Simulation summary

crystal  symmetry  case  functional  result
CuAu-ordered Ga₀.₅Al₀.₅As  P4̄m2  -0.8% uniaxial strain along [001]  PBEsol  K0 72 GPa
PbGeSeTe  R3m  -  LDA  lowest zone-centre optic mode frequency (negative when imaginary) 56.60 cm-1
trigonal Sn₂CaGe₂  P3̄m1  -  PBEsol  electron-phonon resistivity at 300 K 32.9 μΩ-cm
Ge3Si  P3m1  -1.5% biaxial strain in the (0001) plane  PBE+D3(BJ)  average volume per atom 21.6 Å3/atom
trigonal Al₂CuPt  P3m1  -  PBEsol  lowest zone-centre optic mode frequency (negative when imaginary) 80.56 cm-1; ρab (phonon-limited, 300 K) 9.211 μΩ-cm; phonon-induced electrical resistivity in the c direction at 300 K 7.100 μΩ-cm; electron-phonon coupling constant λ 0.311; electron mean free path (EMFP) at 300 K 13.60 nm
rhombohedral ordered Ga₀.₅Al₀.₅N  R3m  -  PBEsol  lowest zone-centre optic mode frequency (negative when imaginary) 111.9 cm-1; average lattice thermal conductivity at 300 K 110.8 W/(m K); phonon thermal conductivity perpendicular to the c-axis at 300 K 136.9 W/(m K); average lattice thermal conductivity of the isotopically pure crystal at 300 K 120.7 W/(m K)
cubic AlSb (aluminium antimonide)  F4̄3m  +3% uniaxial strain along [110]  rSCAN  strain energy 6.689 meV per atom; applied uniaxial stress (σ > 0 for tension) 2.391 GPa
SrGaSiH  P3m1  -  GW (G₀W₀@PBE)  calculated band-gap energy 0.79 eV